Calculated properties

## wurtzite BN, -1% biaxial strain in the (10-10) plane
DFT-PBE results
minimum optical phonon frequency ω_min at the Γ point (imaginary modes negative): 472.8 1/cm

## pyrite-type PtSb2 [Pa-3]
MACE-MPA-0 (machine-learned potential) results
minimum optical phonon frequency ω_min at the Γ point (imaginary modes negative): 63.89 1/cm

## AlYO3 [#140]
DFT-PBEsol results
minimum optical phonon frequency ω_min at the Γ point (imaginary modes negative): -171.0 1/cm

## AlInO3 [#12]
DFT-PBEsol results
minimum optical phonon frequency ω_min at the Γ point (imaginary modes negative): 71.77 1/cm

## Pb2K2CS [#156]
SevenNet-l3i5 (machine-learned potential) results
minimum optical phonon frequency ω_min at the Γ point (imaginary modes negative): 22.95 1/cm

## MgZnSe2 [P3m1], -1% uniaxial strain along [1-100]
MACE-MPA-0 (machine-learned potential) results
minimum optical phonon frequency ω_min at the Γ point (imaginary modes negative): 51.05 1/cm

## ordered MoSe1.5Te0.5 [#156], +0.75% uniaxial strain along [0001]
PBE+D3(BJ) results
minimum optical phonon frequency ω_min at the Γ point (imaginary modes negative): 29.55 1/cm

## Zr3Te2S [R32], +1.6% biaxial strain in the (0001) plane, other dimensions held
PET-OMat-S (machine-learned potential) results
minimum optical phonon frequency ω_min at the Γ point (imaginary modes negative): 103.4 1/cm

## ordered Hg0.5Zn0.5S0.5Se0.5 [#156]
PET-OMat-S (machine-learned potential) results
minimum optical phonon frequency ω_min at the Γ point (imaginary modes negative): 36.97 1/cm

## W3Ni [#225]
EAM (force field) results
minimum optical phonon frequency ω_min at the Γ point (imaginary modes negative): 178.7 1/cm

## Ta2MoHg [Fm-3m], at 4 GPa
PET-OMat-S (machine-learned potential) results
minimum optical phonon frequency ω_min at the Γ point (imaginary modes negative): 108.9 1/cm

## SnGeF8 [C2/m]
PBE+D3(BJ) results
minimum optical phonon frequency ω_min at the Γ point (imaginary modes negative): -191.4 1/cm

## ErTlSe2 [R-3m]
PET-OMat-S (machine-learned potential) results
minimum optical phonon frequency ω_min at the Γ point (imaginary modes negative): 37.64 1/cm

## AlBNAs [#187]
PBE+D3(BJ) results
minimum optical phonon frequency ω_min at the Γ point (imaginary modes negative): -138.2 1/cm

## NiPt2Fe [#10]
PET-OMat-S (machine-learned potential) results
minimum optical phonon frequency ω_min at the Γ point (imaginary modes negative): 69.39 1/cm

## Ba4CaSn5O15 [P4/mmm]
MACE-MPA-0 (machine-learned potential) results
minimum optical phonon frequency ω_min at the Γ point (imaginary modes negative): -127.0 1/cm

## ordered Hf0.5Ti0.5O2 [#119], at 15 GPa
DFT-PBE results
minimum optical phonon frequency ω_min at the Γ point (imaginary modes negative): 53.54 1/cm
mean electronic dielectric constant ε_∞: 5.367
polarization-averaged long-wavelength refractive index: 2.317
linear birefringence (e-ray index minus o-ray index): -0.164
experiment: Hf0.5Ti0.5O2 (orthorhombic, Pbcn): refractive index = 2.08 (film, at 550 nm, as deposited, XPS Hf:Ti 0.48:0.52)

## Sc2GaB3Sb6 [#156]
PET-MAD-S 1.6 (machine-learned potential) results
minimum optical phonon frequency ω_min at the Γ point (imaginary modes negative): -28.21 1/cm

## Al3Nb [#65]
PET-OMat-S (machine-learned potential) results
minimum optical phonon frequency ω_min at the Γ point (imaginary modes negative): 117.1 1/cm

## 2H-SnS2 [P-3m1], +1.8% shear strain between [1-100] and [0001]
vdW-DF-cx results
minimum optical phonon frequency ω_min at the Γ point (imaginary modes negative): 195.3 1/cm

## GeSi3 [P3m1], on the lattice of SnSi3
GFN1-xTB (tight binding) results
minimum optical phonon frequency ω_min at the Γ point (imaginary modes negative): 59.35 1/cm

## ordered CdS0.5Se0.5 [#156], +1.5% uniaxial strain along [0001]
MACE-MPA-0+D3(BJ) (machine-learned potential) results
minimum optical phonon frequency ω_min at the Γ point (imaginary modes negative): 33.85 1/cm

## ordered Cd0.5Zn0.5Se [#115]
PW91 results
minimum optical phonon frequency ω_min at the Γ point (imaginary modes negative): 51.59 1/cm

## wurtzite BeO
DFT-PBEsol results
minimum optical phonon frequency ω_min at the Γ point (imaginary modes negative): 323.7 1/cm
mean electronic dielectric constant ε_∞: 3.124
experiment: electronic permittivity = 2.93 (infrared Lorentz oscillator parameter)